Computed values

1. Pd2AgTe (space group Fm-3m): r2SCAN+rVV10 volumetric mass density 10.72 g/cm³, formation energy ΔEcp relative to the most competing phases 84 meV/atom, E_coh 3.83 eV atom⁻¹, DOS at the Fermi level 0.38 per eV per atom
2. La2Mn2O3Se2 (space group #139): r2SCAN+rVV10 volumetric mass density 6.19 g/cm³, formation energy ΔEcp relative to the most competing phases -18 meV/atom, E_coh 5.84 eV atom⁻¹
3. PbTiSiO5 (space group #69): DFT-r2SCAN volumetric mass density 5.24 g/cm³, formation energy ΔEcp relative to the most competing phases 68 meV/atom, E_coh 5.96 eV atom⁻¹
4. U3Rh4Ge4 (space group Immm): DFT-r2SCAN volumetric mass density 11.31 g/cm³, formation energy ΔEcp relative to the most competing phases 8 meV/atom, E_coh 5.60 eV atom⁻¹, DOS at the Fermi level 0.70 per eV per atom
5. ε-vanadyl phosphate (space group #9): DFT-r2SCAN volumetric mass density 3.29 g/cm³, formation energy ΔEcp relative to the most competing phases -74 meV/atom, E_coh 5.61 eV atom⁻¹
6. SrCu2SiP3 (space group #131): DFT-r2SCAN volumetric mass density 4.22 g/cm³, formation energy ΔEcp relative to the most competing phases 99 meV/atom, E_coh 3.95 eV atom⁻¹, DOS at the Fermi level 0.26 per eV per atom
7. CsCd3AuTe4 (space group #21): r2SCAN+rVV10 volumetric mass density 6.16 g/cm³, formation energy ΔEcp relative to the most competing phases 8 meV/atom, E_coh 2.67 eV atom⁻¹
8. Ga(SO4)F (space group #1): r2SCAN+rVV10 volumetric mass density 3.62 g/cm³, formation energy ΔEcp relative to the most competing phases 39 meV/atom, E_coh 4.51 eV atom⁻¹
9. CaMgRh4B4 (space group F222): DFT-r2SCAN volumetric mass density 6.19 g/cm³, formation energy ΔEcp relative to the most competing phases 56 meV/atom, E_coh 5.59 eV atom⁻¹, DOS at the Fermi level 0.13 per eV per atom
10. NaNiO2 (space group P2/c): r2SCAN+U volumetric mass density 4.81 g/cm³; vs experiment: NaNiO2 (monoclinic low-temperature form, C2/m): density 4.72 g/cm³
11. Na2LaSiO4F (space group I4/mcm): DFT-r2SCAN volumetric mass density 4.56 g/cm³, formation energy ΔEcp relative to the most competing phases 8 meV/atom, E_coh 5.66 eV atom⁻¹
12. V5O8 (space group #2): r2SCAN+U volumetric mass density 4.78 g/cm³, formation energy ΔEcp relative to the most competing phases 17 meV/atom